Simulation summary

CCSD(T)//ωB97X-D3(BJ) run on gas-phase ion-pair formation e⁻ + ZrCl(OMe) → Zr(OMe)⁺ + Cl⁻ + e⁻ (remark: not checked against measurements; a ground state's spin is unsure) finished: thermodynamic threshold energy at 0 K = 7.59 eV
r²SCAN-D4//ωB97X-D3(BJ) run on gas-phase ion-pair formation e⁻ + SiMe(NH2) → Si(NH2)⁺ + CH3⁻ + e⁻ (remark: not checked against measurements) finished: thermodynamic threshold energy at 0 K = 10.01 eV
PBE0-D3(BJ)//ωB97X-D3(BJ) run on gas-phase dissociative ionization e⁻ + Nb(NtBu) → Nb + NtBu⁺ (rearranged) + 2 e⁻ (remark: not checked against measurements) finished: thermodynamic threshold energy at 0 K = 11.01 eV
PBE0-D3(BJ)//ωB97X-D3(BJ) run on gas-phase electron-impact dissociative ionization ZrF + e⁻ → Zr⁺ + F + 2e⁻ (remark: not checked against measurements; a ground state's spin is unsure; an atom's spin-orbit lowering may be too small) finished: thermodynamic threshold energy at 0 K = 12.60 eV
B2GP-PLYP-D3(BJ)//ωB97X-D3(BJ) run on appearance of Cl⁺ from gaseous SiCl3(SH) under electron impact (co-products: SiCl2(SH) + 2 e⁻) (remark: not checked against measurements) finished: thermodynamic threshold energy at 0 K = 17.44 eV
ωB97M-V//ωB97X-D3(BJ) run on gas-phase dissociative electron attachment e⁻ + ZrCp(NH2)2 → ZrCp(NH2)⁻ + NH2 (remark: not checked against measurements; a ground state's spin is unsure) finished: thermodynamic threshold energy at 0 K = 4.01 eV
ωB97M-V//ωB97X-D3(BJ) run on the gas-phase dissociative electron attachment e⁻ + Fe(CO)3(CNMe) → Fe(CO)3⁻ + CNMe, CNMe: methyl isocyanide (remark: not checked against measurements; a ground state's spin is unsure) finished: thermodynamic threshold energy at 0 K = 0.17 eV
ωB97M-V//ωB97X-D3(BJ) run on the gas-phase dissociative ionization e⁻ + RuCl2(CO) → RuCl(CO)⁺ + Cl + 2 e⁻ (remark: not checked against measurements) finished: thermodynamic threshold energy at 0 K = 11.85 eV
ωB97M-V//ωB97X-D3(BJ) run on the gas-phase dissociative ionization e⁻ + Ta(NtBu)(NMe2)2 → Ta(NtBu)(NMe2)⁺ + NMe2 + 2 e⁻ (remark: not checked against measurements) finished: thermodynamic threshold energy at 0 K = 10.05 eV
ωB97M-V//ωB97X-D3(BJ) run on reaction BH2(OH)(g) + e⁻ → BH2⁺(g) + OH(g) + 2e⁻ (remark: not checked against measurements) finished: thermodynamic threshold energy at 0 K = 14.68 eV
CCSD(T)//ωB97X-D3(BJ) run on the gas-phase dissociative electron attachment e⁻ + RhMe2 → RhMe + CH3⁻ (remark: not checked against measurements; a ground state's spin is unsure) finished: thermodynamic threshold energy at 0 K = 2.36 eV
PBE0-D3(BJ)//ωB97X-D3(BJ) run on the gas-phase dissociative ionization e⁻ + Ni(MeCp)H → Ni(MeCp) + H⁺ + 2 e⁻ (remark: not checked against measurements) finished: thermodynamic threshold energy at 0 K = 16.51 eV
B2GP-PLYP-D3(BJ)//ωB97X-D3(BJ) run on the gas-phase ion-pair formation e⁻ + TiClI → TiI⁺ + Cl⁻ + e⁻ (remark: not checked against measurements) finished: thermodynamic threshold energy at 0 K = 8.29 eV
ωB97M-V//ωB97X-D3(BJ) run on Cl-atom loss on electron ionization of gaseous BCl3(PH3) (products: BCl2(PH3)⁺ + Cl + 2 e⁻) (remark: not checked against measurements) finished: thermodynamic threshold energy at 0 K = 10.58 eV
B2GP-PLYP-D3(BJ)//ωB97X-D3(BJ) run on the gas-phase dissociative electron attachment e⁻ + LiCp → Li⁻ + Cp (remark: not checked against measurements) finished: thermodynamic threshold energy at 0 K = 3.22 eV
B2GP-PLYP-D3(BJ)//ωB97X-D3(BJ) run on gas-phase ion-pair formation e⁻ + SiF3(NHMe) → SiF3⁻ + NHMe⁺ (rearranged) + e⁻ (remark: not checked against measurements) finished: thermodynamic threshold energy at 0 K = 8.41 eV